DFT results

compound	space group	case	functional	substitutional energy [eV]
Sn2As2Te5	P-3m1	I substituting for Te (next to 3 As), 1 in 20	rVV10	-0.25